Simulation summary

HSE06 hybrid DFT predicts that Mg2ZnO3 in Immm has a volume of 9.5 Å³/atom.
rVV10 gives α-N in Pa-3 (at 2 GPa) (remark: doubtful: two programs disagree under rVV10) a volume of 16.1 Å³/atom.
optB88-vdW predicts that half-Heusler ZrRhBi (+1% biaxial strain in the (001) plane) has a volume of 22.5 Å³/atom.
PET-OMAD-S+D3(BJ) (machine-learned potential) gives PCl3 in P-1 (remark: without LO-TO splitting) a top optical phonon of 486 cm-1.